DFT results

Crystal & Method & Remark & Result \\
\hline
R-3m LaCuO2(01-12) on P4/nmm BiOBr(001) & r2SCAN+rVV10 with HSE06 band edges & - & ΔEv (LaCuO2 relative to BiOBr) 2.14 eV \\
C2/c Ta2O5 (100) with a P-6c2 BaTiSi3O9 (11-20) overlayer & r2SCAN+rVV10 with HSE06 band edges & - & ΔEv (BaTiSi3O9 relative to Ta2O5) -0.36 eV; ΔEc (BaTiSi3O9 relative to Ta2O5) 0.02 eV \\
P2_1/m PbTi3O7 (100) with a Pnma Bi2S3 (100) overlayer & r2SCAN+rVV10 with HSE06 band edges & - & ΔEv (Bi2S3 relative to PbTi3O7) 0.69 eV \\
P42/mcm AgTaF6(001) on Fm-3m Xe(100) & r2SCAN+rVV10 with HSE06 band edges & - & ΔEv (AgTaF6 relative to Xe) 0.89 eV; ΔEc (AgTaF6 relative to Xe) -0.89 eV \\
F-43m CdSe (110) with a Pnma BaCl2 (100) overlayer & r2SCAN+rVV10 with HSE06 band edges & - & ΔEv (BaCl2 relative to CdSe) -2.48 eV; ΔEc (BaCl2 relative to CdSe) 2.38 eV \\
Pnma GeS (100) with a F-43m AlP (110) overlayer & r2SCAN+rVV10 with HSE06 band edges & - & ΔEv (AlP relative to GeS) -0.39 eV; ΔEc (AlP relative to GeS) 0.19 eV \\
I-42d ZnSnSb2 (100) with an I-42d AgInTe2 (001) overlayer, lattice match 2 & HSE06 & not checked against measurements & ΔEv (AgInTe2 relative to ZnSnSb2) -0.24 eV; ΔEc (AgInTe2 relative to ZnSnSb2) 0.20 eV \\
I-4 ZnGa2S4 (100) with an Ia-3 Lu2O3 (100) overlayer & r2SCAN+rVV10 with HSE06 band edges & - & ΔEv (Lu2O3 relative to ZnGa2S4) -1.08 eV; ΔEc (Lu2O3 relative to ZnGa2S4) 1.06 eV \\
P2_1/c TaON (100) with a Pnna GeAsSe (001) overlayer & r2SCAN+rVV10 with HSE06 band edges & - & ΔEv (GeAsSe relative to TaON) 1.32 eV; ΔEc (GeAsSe relative to TaON) 0.52 eV \\
Fm-3m CaF2 (111) with a R-3m NaTmS2 (0001) overlayer & r2SCAN+rVV10 with HSE06 band edges & 4f levels left out & ΔEv (NaTmS2 relative to CaF2) 5.29 eV; ΔEc (NaTmS2 relative to CaF2) -1.03 eV \\
P31c Ge3N4(10-10) on P4mm PbTiO3(100) & r2SCAN+rVV10 with HSE06 band edges & - & ΔEv (Ge3N4 relative to PbTiO3) 0.06 eV; ΔEc (Ge3N4 relative to PbTiO3) 1.03 eV \\
Pmc2_1 InGaN2 (100) [wurtzite (11-20)] with a Fm-3m CaF2 (110) overlayer & r2SCAN+rVV10 with HSE06 band edges & - & ΔEv (CaF2 relative to InGaN2) -4.56 eV; ΔEc (CaF2 relative to InGaN2) 3.34 eV \\